{"formula": "BiCa", "sg": "No. 225", "xc": "r2SCAN", "net magnetic moment [μB/atom]": 0.00}
{"formula": "MoO2Br2", "sg": "No. 9", "xc": "r2SCAN+rVV10", "net magnetic moment [μB/atom]": 0.00}
{"formula": "B19 PtV", "xc": "r2SCAN", "net magnetic moment [μB/atom]": 0.00}
{"formula": "CuLi2H", "sg": "No. 166", "xc": "r2SCAN", "net magnetic moment [μB/atom]": 0.00}
{"formula": "Ge5Te4I2", "sg": "No. 8", "xc": "optB88-vdW", "net magnetic moment [μB/atom]": 0.00}
{"formula": "GaZnEr", "sg": "No. 186", "xc": "r2SCAN", "remark": "4f moments left out", "net magnetic moment [μB/atom]": 0.00}
{"formula": "SrCs2I2Cl2", "sg": "No. 139", "xc": "r2SCAN+rVV10", "net magnetic moment [μB/atom]": 0.00}
{"formula": "Ti2Ge2SbTe", "sg": "No. 99", "xc": "r2SCAN", "net magnetic moment [μB/atom]": 0.00}
{"formula": "alpha-Hg2MoO4", "sg": "C2/c", "xc": "r2SCAN+rVV10", "net magnetic moment [μB/atom]": 0.00}
{"formula": "YNaO2", "sg": "No. 194", "xc": "HSE06", "net magnetic moment [μB/atom]": 0.00}
{"formula": "Bi6RhNi", "sg": "No. 26", "xc": "r2SCAN+rVV10", "net magnetic moment [μB/atom]": 0.00}
{"formula": "hexagonal TiBaS3", "sg": "No. 194", "xc": "HSE06", "net magnetic moment [μB/atom]": 0.00}
{"formula": "AlInBeTe4", "sg": "No. 82", "xc": "r2SCAN+rVV10", "net magnetic moment [μB/atom]": 0.00}
{"formula": "Rh4K2P3", "sg": "No. 139", "xc": "r2SCAN", "net magnetic moment [μB/atom]": 0.00}
{"formula": "Cs3Ge2I2Cl5", "sg": "I4/mmm", "xc": "r2SCAN+rVV10", "net magnetic moment [μB/atom]": 0.00}
{"formula": "Cu3RbP", "sg": "No. 129", "xc": "r2SCAN+rVV10", "net magnetic moment [μB/atom]": 0.00}
{"formula": "ThAuSi", "sg": "P-6m2", "xc": "r2SCAN+rVV10", "net magnetic moment [μB/atom]": 0.00}
{"formula": "BaInGeH", "sg": "P3m1", "xc": "HSE06", "net magnetic moment [μB/atom]": 0.00}
{"formula": "BaI4", "sg": "Cm", "xc": "r2SCAN+rVV10", "net magnetic moment [μB/atom]": 0.00}
{"formula": "Pb2CsS2F", "sg": "No. 8", "xc": "r2SCAN", "net magnetic moment [μB/atom]": 0.00}
{"formula": "Pb2Ba3Se2", "sg": "No. 166", "xc": "r2SCAN+rVV10", "net magnetic moment [μB/atom]": 0.00}
{"formula": "TlSbS2", "sg": "No. 13", "xc": "r2SCAN+rVV10", "net magnetic moment [μB/atom]": 0.00}
{"formula": "CuAgBa3O5", "sg": "No. 15", "xc": "r2SCAN", "net magnetic moment [μB/atom]": 0.00}
{"formula": "SrGeTeO6", "sg": "No. 149", "xc": "HSE06", "net magnetic moment [μB/atom]": 0.00}
{"formula": "Cu2Pt2H", "sg": "No. 227", "xc": "r2SCAN", "net magnetic moment [μB/atom]": 0.00}
{"formula": "BiOBr", "sg": "No. 62", "xc": "HSE06+D3", "net magnetic moment [μB/atom]": 0.00}
{"formula": "SnBi2Te4", "sg": "No. 166", "xc": "vdW-DF-cx", "net magnetic moment [μB/atom]": 0.00}
{"formula": "GaRb2F7", "sg": "No. 123", "xc": "HSE06", "net magnetic moment [μB/atom]": 0.00}
{"formula": "PbGe2Se2S", "sg": "Cc", "xc": "r2SCAN+rVV10", "net magnetic moment [μB/atom]": 0.00}
{"formula": "RbGaSn2O6", "sg": "C2/m", "xc": "r2SCAN", "net magnetic moment [μB/atom]": 0.00}
{"formula": "NbNa3O4", "sg": "No. 5", "xc": "r2SCAN+rVV10", "net magnetic moment [μB/atom]": 0.00}
{"formula": "Te7O12F4", "sg": "No. 5", "xc": "r2SCAN+rVV10", "net magnetic moment [μB/atom]": 0.00}